Computed values

Within r2SCAN, Mo2IrCo5 (Amm2) (+2.25% shear strain between [010] and [100]) is found to have a total magnetic moment per atom of 0.47 μB per atom. Within WC, monoclinic tantalum diarsenide (C2/m) is found to have a V/N of 17.8 Å3/atom. monoclinic LiH2I (P21/m) (biaxially strained by +1.5% in the (001) plane) was studied in HSE06+D3(BJ), where its calculated direct gap Eg,dir equals 5.806 eV. Within rev-vdW-DF2, rhombohedral GaIn3Se4 (R3m) is found to have a ΔHf of -0.49 eV per atom. Within rSCAN, tetragonal AgSrAs (I41md) is found to have a density of states within about 0.2 eV of the Fermi energy of 0.071 states/eV per atom. rhombohedral GaTi6N (R-3) was studied in MACE-MPA-0 (machine-learned potential), where its GH equals 42.54 GPa, its Young's modulus (Voigt–Reuss–Hill average) equals 114.3 GPa, its C11 equals 203.9 GPa, its C12 equals 93.25 GPa, its C13 equals 70.60 GPa and its C33 equals 220.0 GPa. Within rev-vdW-DF2, W3As4 (I4/mmm) is found to have a density of states within about 0.2 eV of the Fermi energy of 0.558 states/eV per atom. Within PBEsol, tetragonal NbAg2LiSe4 (P-42m) is found to have a minimum optical phonon frequency ω_min at the Γ point (imaginary modes negative) of 43.26 cm^-1, an average ε∞ of 5.090 and a long-wavelength index of refraction (isotropic average) of 2.256. orthorhombic NiGe (Pnma) was studied in r2SCAN, where its maximum distance from Ni to its first-shell neighbors equals 2.831 Å. hexagonal Ag2YMg (P63/mmc) was studied in PBEsol, where its V/N equals 21.1 Å3/atom. Within v2-sregTM, ZrIrGa5 (P4/mmm) (+1% biaxial strain in the (001) plane) is found to have a density of states within about 0.2 eV of the Fermi energy of 0.392 states/eV per atom. tetragonal NaClF (I4/mmm) was studied in SCAN0, where its calculated VBM–CBM gap equals 4.61 eV. C15 Ir2Sc was studied in PBEsol+D3(BJ), where its bulk modulus B equals 255 GPa. RaPtCl6 (R-3m) was studied in SG4, where its E_onset (α = 10 μm⁻¹) equals 2.396 eV, its spectral reflectance at 589 nm equals 21.72 %, its n at 589 nm equals 2.737, its optical extinction coefficient at a wavelength of 589 nm equals 0.147, its n at 193 nm equals 1.792 and its optical extinction coefficient at a wavelength of 193 nm equals 0.331. Within rev-vdW-DF2, orthorhombic Ga4Nb3Ti (Pmm2) (biaxially strained by +3% in the (001) plane) is found to have a density of states within about 0.2 eV of the Fermi energy of 0.475 states/eV per atom. tetragonal MnFrAs (P4/nmm) was studied in PBEsol (remark: without LO-TO splitting), where its highest optical phonon frequency at Γ equals 240 cm^-1. tetragonal AuAgCo4Zr6 (I4/mmm) was studied in vdW-DF-cx, where its density of states within about 0.4 eV of the Fermi energy equals 1.135 states/eV per atom. trigonal Al2Ir3Mn (P-3m1) was studied in PET-OMat-S (machine-learned potential) (remark: without LO-TO splitting), where its highest optical phonon frequency at Γ equals 317 cm^-1. Co4PtCu (P-6) was studied in HSE06, where its density of states within about 0.2 eV of the Fermi energy equals 0.372 states/eV per atom, its degree of spin polarisation around EF equals -34.12 % and its highest spin magnetic moment among all atomic sites equals 2.180 μB. Within r2SCAN, orthorhombic hafnium oxide (Pbcn) (uniaxial [001] strain of -1.5%) is found to have a direction-averaged hole mass mh (harmonic mean) of 2.587 m_0, a strain energy of 2.092 meV per atom and a uniaxial stress (tension positive) of -3.503 GPa. Within HSE06, Zr4GeC2Se (P-6m2) is found to have a ΔHf of -1.17 eV per atom. NbCo4Ga3 (I4/mmm) was studied in PBEsol, where its ΔHf equals -0.36 eV per atom. trigonal Pb4CGe3 (P3m1) was studied in HSE06, where its ΔHf equals 0.63 eV per atom. Within PBEsol, UFeGa (P-62m) is found to have a total magnetic moment per atom of 0.15 μB per atom.